We ran DFT (r2SCAN) on Hf substituting for Si next to As substituting for Si (HfSi–AsSi) in alpha-quartz SiO2 (P3_221, no. 154) (remark: As_Si–Hf_Si(-1) has rearranged away from the named sites; the host may rearrange around As_Si–Hf_Si(-1)) and found that its complex binding energy for As(Si)⁻ + Hf(Si)⁰ ⇌ (As(Si)-Hf(Si))⁻ (energy released on pairing) is 1.14 eV.
We ran DFT (r2SCAN) on the (100) L12 Mg3In surface (MgIn-terminated, with 2 Mg beneath) and found that its workfunction is 3.94 eV.
When O substituting for N (ON) in β-Si3N4 (P6_3/m, no. 176) is calculated with PBE0, the metastable ε(+/0) − E_v is 4.53 eV.
We ran r²SCAN+U+rVV10 on CaMn3Cl8 (R-3m) and found that its magnetic moment per atom is 0.00 μB/atom.
When Dy substituting for Li (DyLi) in Li8Ta2O9 (P-1, no. 2) (on the 2i (0.29, 0.63, 0.05) site) is calculated with r²SCAN with HSE06 band edges (remark: further charges may be stable), the number of unpaired non-4f electrons (q = +2) is 0.00, the number of unpaired non-4f electrons (q = +1) is 1 and the number of unpaired non-4f electrons (q = 0) is 2.
We ran r²SCAN+rVV10 on the (100) surface of In7AlP8 (F-43m) (ending in half a plane of In over 4 P) and found that its surface energy per unit area is 1.11 J m-2.
When Cl substituting for S (ClS) in perovskite CaHfS3 (multiplicity 4, Wyckoff letter c, fractional position 0.47, 0.25, 0.62) is calculated with r²SCAN with HSE06 band edges, the ε(+/0) − E_v is 2.33 eV and the E_c − ε(+/0) is 0.01 eV.
We ran r²SCAN+rVV10 on the (100) surface of BiInSe2 (C2/m) (ending in half a plane of Bi over half a plane of Bi and 2 Se) and found that its average surface stress (f_xx + f_yy)/2 (positive in tension) is -0.3 N/m.
When the (001) Sr2BN2I surface (P2_1/m, no. 11) (N-terminated, with B beneath) is calculated with DFT (r2SCAN), the perpendicular relaxation of the outermost nitrogen atoms away from the slab's central plane is -0.38 Å.
We ran r²SCAN+rVV10 with HSE06 band edges on a Se vacancy (VSe) in AgCuGa2Te2Se2 (C2, no. 5) and found that its no. of unpaired electrons for defect charge 0 is 0.00, its no. of unpaired electrons for defect charge -1 is 1 and its no. of unpaired electrons for defect charge -2 is 0.00.
When the (111) Co2VGa surface (Fm-3m, no. 225) (terminated by half a plane of Co, with V beneath) is calculated with DFT (r2SCAN), the workfunction is 4.40 eV.
When the (10-17) layered LiRhO2 surface (terminated by half a plane of Li, with O beneath, from the bulk band edges) is calculated with hybrid DFT (HSE06), the electron affinity (EA) is 1.67 eV.